First-principles data

- wurtzite gallium mononitride, O_i, charge -2: HSE06 (partly with r2SCAN force constants) + T-matrix (remark: not checked against measurements; the defect's scattering is probably a little low; a charged defect's resonance can depend on the cell's size) lowest resonant phonon-scattering frequency (sharp or broad, from the scattering phase shifts) 7.8 THz
- 4H-carborundum (space group P63mc), Cr_C, 4H polytype, quasi-cubic (k) C site, neutral, 2 unpaired electrons, Cr relaxed off the site, like an interstitial beside a vacancy: HSE06 (partly with r2SCAN force constants) + T-matrix (remark: not checked against measurements; leaves out scattering by the defect's spin or reorientation; from a small supercell, whose images affect the defect strongly) lowest resonant phonon-scattering frequency (sharp or broad, from the scattering phase shifts) 5.2 THz
- monoclinic hafnium(IV) oxide, H_O, threefold O site, charge -1, H relaxed off the site: HSE06 (partly with r2SCAN force constants) + T-matrix (remark: not checked against measurements; the defect's scattering is probably a little low; a charged defect's resonance can depend on the cell's size; the change in the bonds probably reaches beyond the atoms calculated; the host's anharmonic force constants fit less well than usual; rough, as an atom is too loosely held to be harmonic) lowest resonant phonon-scattering frequency (sharp or broad, from the scattering phase shifts) 2.2 THz
- cubic boron monoarsenide (space group F-43m), Hf_B, charge -1, Hf relaxed off the site, like an interstitial beside a vacancy: HSE06 (partly with r2SCAN force constants) + T-matrix (remark: not checked against measurements; rough, as its electronic state depends on the k-points; rough, as a distortion around the defect is nearly unstable) lowest resonant phonon-scattering frequency (sharp or broad, from the scattering phase shifts) 1.7 THz
- w-aluminium nitride, Ge_Al, charge -1: HSE06 (partly with r2SCAN force constants) + T-matrix (remark: not checked against measurements; the defect's scattering is probably a little low; a charged defect's resonance can depend on the cell's size) lowest resonant phonon-scattering frequency (sharp or broad, from the scattering phase shifts) 2.7 THz
- ZnInGaO4 (IGZO) (space group R3m), Ce_Ga, ordered model, charge +1: PBEsol (partly with r2SCAN force constants) + T-matrix (remark: not checked against measurements; the defect's scattering is probably a little low; a charged defect's resonance can depend on the cell's size; the real, disordered material conducts heat much less well) lowest resonant phonon-scattering frequency (sharp or broad, from the scattering phase shifts) 2.3 THz
- MgO (space group Fm-3m), Br on O's site, charge +1: r2SCAN + T-matrix (remark: not checked against measurements; the defect's scattering is probably a little low; a charged defect's resonance can depend on the cell's size) lowest resonant phonon-scattering frequency (sharp or broad, from the scattering phase shifts) 5.2 THz
- diamond (carbon), Co_C, charge -2, 3 unpaired electrons: r2SCAN + T-matrix (remark: not checked against measurements; leaves out scattering by the defect's spin or reorientation) lowest resonant phonon-scattering frequency (sharp or broad, from the scattering phase shifts) 8.3 THz
- zinc-blende Ge0.5Si0.5, Hf_Si, ordered model, neutral: HSE06 (partly with r2SCAN force constants) + T-matrix (remark: not checked against measurements; from a small supercell, whose images affect the defect strongly; the real, disordered material conducts heat much less well) lowest resonant phonon-scattering frequency (sharp or broad, from the scattering phase shifts) 1.7 THz
- BN (boron nitride) (space group F-43m), Al_i, charge +3: HSE06 (partly with r2SCAN force constants) + T-matrix (remark: not checked against measurements; the defect's scattering is probably a little low; a charged defect's resonance can depend on the cell's size) lowest resonant phonon-scattering frequency (sharp or broad, from the scattering phase shifts) 11 THz
- alpha-aluminum(III) oxide (space group R-3c), substitutional vanadium impurity at the Al site, charge +2: HSE06 (partly with r2SCAN force constants) + T-matrix (remark: not checked against measurements; the defect's scattering is probably a little low; a charged defect's resonance can depend on the cell's size) lowest resonant phonon-scattering frequency (sharp or broad, from the scattering phase shifts) 6.0 THz
- elemental silicon-I, Se_Si, charge +1, 1 unpaired electron: HSE06 (partly with r2SCAN force constants) + T-matrix (remark: not checked against measurements; leaves out scattering by the defect's spin or reorientation; from a small supercell, whose images affect the defect strongly) lowest resonant phonon-scattering frequency (sharp or broad, from the scattering phase shifts) 3.2 THz